Simulation summary

[r2SCAN with HSE06 band edges] rutile GeO2 [P42/mnm], interstitial C (remark: a lower state may be missing; the host's gap may be too narrow): (2+/0) thermodynamic transition level above the valence band edge = 3.33 eV, (2+/0) thermodynamic transition level below the conduction band edge = 0.42 eV
[r²SCAN] corundum (Al2O3), O_i, global-minimum configuration found for each charge state (remark: not checked against measurements): (+/0) thermodynamic transition level above the valence band edge = 0.55 eV, pressure coefficient of the energy separation from the VBM up to the (+1/0) level = -15 meV/GPa, rate of change with pressure of E_C − E_T for the (+1/0) level = 64 meV/GPa
[DD-RSH-CAM] zinc blende Ge0.5Si0.5 [F-43m], Cu_Si (remark: less sure for a partly filled d or f shell; a lower state may be missing; a charge may not be stable; this method missed its lab check): (+/0) thermodynamic transition level above the valence band edge = 0.07 eV, (+/0) thermodynamic transition level below the conduction band edge = 0.94 eV
[HSE06] 3C-CSi, Au_Si (remark: spin-orbit coupling matters here, and is left out; less sure for a partly filled d or f shell): (+/0) thermodynamic transition level above the valence band edge = 0.58 eV, (+/0) thermodynamic transition level below the conduction band edge = 1.65 eV, (0/−) thermodynamic transition level above the valence band edge = 1.64 eV, (0/−) thermodynamic transition level below the conduction band edge = 0.59 eV
[DD-r2SCAN] AlN, Ca_Al, global-minimum configuration found for each charge state (remark: not checked against measurements): (0/−) thermodynamic transition level above the valence band edge = 1.57 eV, pressure coefficient of the energy separation from the VBM up to the (0/-1) level = 3 meV/GPa, rate of change with pressure of E_C − E_T for the (0/-1) level = 41 meV/GPa
[rev-vdW-DF2] Hf interstitial inside the layer of free-standing monolayer 1T-HfSe2 (remark: a carrier spreads over the cell; such values missed their lab check): (2+/+) thermodynamic transition level above the valence band edge = 0.10 eV, (2+/+) thermodynamic transition level below the conduction band edge = 0.46 eV, charge-state transition energy E(+2/+1) on the absolute vacuum scale = -5.59 eV
[HSE06] monoclinic HfO2 [P21/c], N on O's site, on the O site with 3 Hf neighbours at a mean 2.08 Å, net spin 1 μB at charge +4 and 0 μB at charge +3, in a metastable form at charge +3 (remark: it has rearranged away from the named sites; one charge is never the lowest (negative U)): (4+/3+) thermodynamic transition level above the valence band edge = 1.65 eV, (4+/3+) thermodynamic transition level below the conduction band edge = 4.07 eV
[G0W0 from r2SCAN + r2SCAN+rVV10 relaxation energies] h-BN, As_B (remark: the host's gap may be too narrow; not converged with the cell's size; not checked against measurements): (+/0) thermodynamic transition level above the valence band edge = 0.98 eV, (0/2−) thermodynamic transition level above the valence band edge = 5.61 eV
[DD-r2SCAN] β-N4Si3, Rh_Si, N↑ − N↓ equivalent to 2 μB at q = -1 and 3 μB at q = -2: (−/2−) thermodynamic transition level above the valence band edge = 3.61 eV, (−/2−) thermodynamic transition level below the conduction band edge = 3.34 eV
[HISS] Si, Ga_Si–C_i complex, spin-polarized, total moment 0 μB at charge state +1 and 1 μB at charge state 0, not the lowest-energy structure but a metastable one at charge state +1 (remark: one charge would lose its carrier to a band; this method missed its lab check): (+/0) thermodynamic transition level above the valence band edge = -0.07 eV, (+/0) thermodynamic transition level below the conduction band edge = 1.50 eV
[HSE06] Cl_Se in free-standing monolayer 1T-PtSe2 (remark: such values missed their lab check): (+/0) thermodynamic transition level above the valence band edge = 0.89 eV, (+/0) thermodynamic transition level below the conduction band edge = 1.09 eV, charge-state transition energy E(+1/0) on the absolute vacuum scale = -5.24 eV, (0/−) thermodynamic transition level above the valence band edge = 1.83 eV, (0/−) thermodynamic transition level below the conduction band edge = 0.14 eV, charge-state transition energy E(0/-1) on the absolute vacuum scale = -4.30 eV
[HSE06] cubic Y2O3 [Ia-3], vacancy of O, in its lowest form at each charge (remark: not checked against measurements): (2+/+) thermodynamic transition level above the valence band edge = 3.05 eV, pressure coefficient of the energy separation from the VBM up to the (+2/+1) level = -15 meV/GPa, rate of change with pressure of E_C − E_T for the (+2/+1) level = 44 meV/GPa
[r²SCAN] one N atom replacing one O atom in a-InGaZnO4 at a reduced density of 4.75 g/cm³, original O-site coordination: 1 Ga + 2 In at 1.82, 2.06 and 2.11 Å, respectively (remark: a learned potential made the glass; not checked against measurements, and a related check on crystals missed; one site in one model): (+/−) thermodynamic transition level above the valence band edge = 1.11 eV
[HSE06] diamond-cubic Ge [Fd-3m], Cl on Ge's site (remark: an unsure finite-size correction; spin-orbit coupling matters here, and is left out; a charge may not be stable; this method missed its lab check): (+/0) thermodynamic transition level above the valence band edge = 0.28 eV, (+/0) thermodynamic transition level below the conduction band edge = 0.47 eV
[G0W0 from r2SCAN + r2SCAN relaxation energies] diamond (C), Mn_i (remark: a lower state may be missing; less sure for a partly filled d or f shell; the host's gap may be too narrow; not converged with the cell's size; not checked against measurements): (+/0) thermodynamic transition level above the valence band edge = 2.14 eV
[dielectric-dependent range-separated hybrid r2SCAN] Ir substituting for W in free-standing monolayer 2H-WS2 (remark: such values missed their lab check): (+/0) thermodynamic transition level above the valence band edge = 1.02 eV, (+/0) thermodynamic transition level below the conduction band edge = 1.90 eV, charge-state transition energy E(+1/0) on the absolute vacuum scale = -5.41 eV, (0/−) thermodynamic transition level above the valence band edge = 1.93 eV, (0/−) thermodynamic transition level below the conduction band edge = 1.00 eV, charge-state transition energy E(0/-1) on the absolute vacuum scale = -4.50 eV